DFT-LDA gives Cu2CdGeSSe3 [Cm] (at 2 GPa) an average volume per atom of 20.8 A^3/atom.
optB88-vdW predicts that Al2 Br2 S1 Se1 [P-1] (on the lattice of Al2SeSCl2) has a calculated lowest direct bandgap of 3.272 eV.
M06-SX predicts that Hg1 Rb2 Se1 [Fm-3m] (on the lattice of Cs2HgSe) has a calculated lowest direct bandgap of 2.485 eV.
HSE06 hybrid DFT predicts that Al1 B1 Cu2 Se4 [I-4] (+3% uniaxial strain along [001]) (remark: without LO-TO splitting) has a highest-frequency Γ mode without LO–TO splitting of 562 cm⁻¹.
optB88-vdW gives Na2LiRhCl6 [R3] (remark: doubtful: it includes the strain energy of another functional's geometry) an E_f of -1.55 eV atom⁻¹.
r2SCAN meta-GGA predicts that Ba2 O4 Pd1 [Cmmm] (remark: doubtful) has an average electron effective mass of 3.15 m_0.
r2SCAN+SOC predicts that Cu6 S4 Se4 Sn1 W1 [Imm2] (+1.6% biaxial strain in the (010) plane) has an E(ε) − E(0) of 3.288 meV atom⁻¹ and an average of the two in-plane principal stresses (tension taken as positive) of 1.546 GPa.
LAK predicts that Al6 N5 P1 [P31m] has an E_f of -1.32 eV atom⁻¹.
DFT (PBEsol) gives LaY2Cu [P4/mmm] a θD^el of 224.7 K.
r2SCAN meta-GGA predicts that Br2 Cs1 Li1 [P4/mmm] (remark: doubtful: it includes the strain energy of another functional's geometry) has a ΔH_mix relative to LiBr (Fm-3m) and CsBr (Fm-3m) of 282.0 meV atom⁻¹.
DFT (PBEsol) predicts that Lu1 Nb2 O8 Sc1 [Cm] has an average volume per atom of 14.1 A^3/atom.
GFN1-xTB (tight binding) predicts that InGa2P3 [I-4m2] has a softest optical mode frequency at q = 0 (negative if unstable) of 67.18 cm⁻¹.
r2SCAN+D4 gives Ga2AlBP4 [Amm2] (-3% uniaxial strain along [010]) a calculated energy gap of 1.06 eV.
rVV10 predicts that ScI3 [R-3] (-3% biaxial strain in the (0001) plane) has an E(ε) − E(0) of 10.42 meV atom⁻¹ and an average of the two in-plane principal stresses (tension taken as positive) of -1.585 GPa.
DFT (PBEsol) gives Br1 Cl2 H1 Rb4 [P2/m] (-0.5% uniaxial strain along [100]) an E(ε) − E(0) of 0.042 meV atom⁻¹ and a tension-positive uniaxial stress of -0.077 GPa.
HSE06 hybrid DFT gives As4 B1 Ga2 In1 [R3m] (-2.4% biaxial strain in the (0001) plane) an average volume per atom of 21.1 A^3/atom.
DFT (PBEsol) predicts that Nb1 Ni1 Ru2 [P4/mmm] has a softest optical mode frequency at q = 0 (negative if unstable) of 163.0 cm⁻¹.
HSE06 hybrid DFT gives TiVRuC [P-3m1] a calculated energy gap of 0.00 eV.
HSE06 hybrid DFT gives Ba1 Ge1 Sn1 Zn2 [I4mm] a density of electronic states g(E) within roughly 0.2 eV on either side of the Fermi level of 0.153 states/eV per atom.
DFT (PBEsol) predicts that chalcopyrite MgSnAs2 has a max. Γ phonon freq. (computed cell) of 283.2 cm⁻¹.
HISS predicts that SrSnO3 [Cmcm] (+1.6% uniaxial strain along [100]) has a calculated energy gap of 4.92 eV. Measurements on unstrained SrSnO3 (perovskite, Pnma) find an optical gap of 4.06 eV.
WC predicts that C1 Ge5 [P3m1] has an average volume per atom of 19.3 A^3/atom.
DFT (PBEsol) gives Ga1 Ir2 Zn1 [P4/mmm] (on the lattice of Ir2ZnAl) a resistivity–mean free path product in the basal plane of 10.88 10⁻¹⁶ Ω m² and a bulk resistivity × MFP, c direction of 11.64 10⁻¹⁶ Ω m².
MS2 gives delta′-Ti2N [I41/amd] a density of electronic states g(E) within roughly 0.2 eV on either side of the Fermi level of 0.426 states/eV per atom.